Calculated properties

The (010) surface of Al2GaP2As (Imm2) (5.9 Å film) was studied in DFT-PBE, where its mean distance to the nearest neighbour equals 2.384 Å, its distance between the film's outermost nuclei equals 4.503 Å and its shortest distance between two atoms equals 2.344 Å.
Within DFT-PBEsol, orthorhombic W2CoNi(110) surface (Pmmm) (t_film = 8.6 Å) is found to have a mean distance to the nearest neighbour of 2.531 Å, a distance between the film's outermost nuclei of 6.392 Å and a shortest distance between two atoms of 2.501 Å.
monoclinic MgCo3O4(100) surface (C2/m) (t_film = 9.5 Å) was studied in DFT-PBEsol (remark: not the ground state), where its mean distance to the nearest neighbour equals 1.957 Å, its distance between the film's outermost nuclei equals 8.509 Å and its shortest distance between two atoms equals 1.810 Å.
Within PBE+D3(BJ), a two-dimensional (2D) nanosheet of 3R-molybdenum(IV) selenide (R3m) (3-layer) is found to have a mean distance to the nearest neighbour of 2.527 Å, a height between the outermost atoms of 16.04 Å and a mean spacing of the layers of 6.347 Å.